Computed values

Formula, Case, Theory, Result
Lu-doped monoclinic HfO2 (P21/c) with Lu on 12.5% of cation sites and charge-compensating vacancies on 3.12% of O sites, "stress-free, Hf28Lu4O62 SQS supercell, one configuration", r2SCAN+rVV10, effective coordination number (ECN) of Lu 6.5; average bond length of Lu 2.219 Å; effective coordination number (ECN) of Hf 6.5; average bond length of Hf 2.119 Å; effective coordination number (ECN) of O 3.4; average bond length of O 2.129 Å
"lutetium and tantalum co-doped Hf0.5Zr0.5O2, antipolar orthorhombic phase (Pbca), at 3.12% and 3.12% of cation sites, respectively", "stress-free, Hf15Zr15LuTaO64 SQS supercell, one configuration", r2SCAN+rVV10, effective coordination number (ECN) of Lu 6.9; average bond length of Lu 2.230 Å; effective coordination number (ECN) of Hf 6.8; average bond length of Hf 2.136 Å; effective coordination number (ECN) of Zr 6.8; average bond length of Zr 2.147 Å